{"compound": "Li2NpCl6", "space_group": "P42/mnm", "method": "r2SCAN shifted to the HSE06 gap", "no(589 nm)": 1.79, "refractive index along the c axis at 589 nm": 1.83}
{"compound": "Ca2Pd4Sb3As", "space_group": "P-4m2", "system": "121Sb Mössbauer spectrum", "method": "DFT (r2SCAN)", "site-averaged isomer shift δIS (rel. to InSb) [mm/s]": 0.94}
{"compound": "Ba11W4O23", "space_group": "P1", "method": "DFT (r2SCAN)", "E_above_hull [meV per atom]": 5, "E_coh [eV atom⁻¹]": 6.08, "ρ [g/cm³]": 6.64, "spin-orbit-corrected formation energy per atom [eV atom⁻¹]": -2.932}
{"compound": "ScMg3Pd4", "space_group": "P4/mmm", "method": "DFT (r2SCAN)", "modulus of rigidity [GPa]": 35.1, "elastic modulus (E) [GPa]": 94.9, "Poisson's coefficient ν": 0.35, "ρ [g/cm³]": 6.93, "bulk modulus of elasticity [GPa]": 107, "A^U": 2.3}
{"compound": "lithium beryllium silicate", "space_group": "Pc", "method": "DFT (r2SCAN)", "effective hole mass along a direction tilted 5° from the c axis [m_e]": 1.9, "mh at 5° to the (100) plane normal [m_e]": 5.3, "hole effective mass along the b axis [m_e]": 7.7}
{"compound": "Sc3CoGa2", "space_group": "Pnma", "method": "DFT (r2SCAN)", "Sc 3d contribution to N(EF) in states per eV per Sc atom": 0.54, "Co 3d contribution to N(EF) in states per eV per Co atom": 0.56, "Ga 4s contribution to N(EF) in states per eV per Ga atom": 0.009, "Ga 4p contribution to N(EF) in states per eV per Ga atom": 0.32}
{"compound": "LaCeBr6", "space_group": "P-6", "method": "r2SCAN+U", "EFG Vzz (La) [×10²¹ V/m²]": -4.34, "La quadrupolar asymmetry parameter ηQ": 0.00, "magnitude of the La quadrupole coupling constant [MHz]": 21.6, "highest NQR transition frequency for La [MHz]": 4.63}
{"compound": "Zr2Fe3Ir", "space_group": "R-3m", "method": "DFT (r2SCAN)", "unscreened free-carrier plasma energy ħω_p [eV]": 3.54, "plasmonic FOM (−Re ε/Im ε) at 633 nm": 0.11, "solar-weighted absorptance of an optically thick sample [%]": 41, "visible light transmittance of a 10 nm film [%]": 19, "mean interband ε″ (800–2500 nm)": 38}
{"compound": "Bi(SO4)F", "space_group": "C2/m", "method": "DFT (r2SCAN)", "modulus of rigidity [GPa]": 16.8, "elastic modulus (E) [GPa]": 46.5, "Poisson's coefficient ν": 0.39, "ρ [g/cm³]": 5.24, "bulk modulus of elasticity [GPa]": 66.1, "A^U": 22}
{"compound": "Y2Pt3Ga5", "space_group": "Cmc21", "method": "DFT (r2SCAN)", "formation enthalpy [eV atom⁻¹]": -0.97}
{"compound": "V3O4F2", "space_group": "P1", "method": "r2SCAN+U", "saturation magnetization [T]": 0.61}
{"compound": "SrCaRh2In4", "space_group": "Amm2", "method": "DFT (r2SCAN)", "interband ε2 at 3 eV": 11, "interband ε2 at 5 eV": 5.3}
{"compound": "CaPbGeO5", "space_group": "C2/c", "method": "DFT (r2SCAN)", "E_above_hull [meV per atom]": 3, "E_coh [eV atom⁻¹]": 4.82, "ρ [g/cm³]": 6.08, "spin-orbit-corrected formation energy per atom [eV atom⁻¹]": -1.911}
{"compound": "Ta4GeB", "space_group": "P4/mcc", "method": "DFT (r2SCAN)", "atomic volume [Å3/atom]": 15.1}
{"compound": "Y8P3Se4S", "space_group": "R-3m", "method": "DFT (r2SCAN)", "atomic volume [Å3/atom]": 23.2}
{"compound": "C9H4FeN2O4", "space_group": "P21/c", "method": "r2SCAN+rVV10", "nearest-neighbour bond length d(N–H) [Å]": 1.03, "nearest-neighbour bond length d(C–H) [Å]": 1.08, "nearest-neighbour bond length d(C–O) [Å]": 1.23, "nearest-neighbour bond length d(C–N) [Å]": 1.33, "distance between nearest carbon atoms [Å]": 1.39, "nearest-neighbour bond length d(Fe–O) [Å]": 2.03}